Computed values

Task: estimate the r²SCAN result for an O atom (bonded to 1 Ga and 2 Zn; 3.99 Å from the defect) at interstitial H (charge +1; as a hydroxyl; nearest metals Ga at 2.4 Å, Ga at 2.5 Å, Ga at 2.5 Å, Zn at 3.0 Å and Ga at 3.1 Å) in amorphous oxide of Ga and Zn in the atomic ratio 5:1 (remark: such values missed their lab check; a learned potential made the glass).
Answer: quadrupole coupling C_Q of ¹⁷O 4.66 MHz and field-gradient asymmetry η 0.85

Q: What does r²SCAN give for an O atom (neighbours In at 2.10 Å (which has 5 O), In at 2.13 Å (6 O), In at 2.14 Å (5 O); 2.3 Å from the defect) at interstitial H (charge -1; as H on metal; nearest metals Ga at 1.6 Å, In at 2.3 Å, In at 3.0 Å, Ga at 3.4 Å and In at 3.5 Å) in amorphous oxide of In and Ga in the atomic ratio 3:1 (remark: such values missed their lab check; a learned potential made the glass; usually not the lowest form at this charge; includes a lasting rearrangement of the glass)?
A: The quadrupole coupling C_Q of ¹⁷O is 4.05 MHz and the field-gradient asymmetry η is 0.32.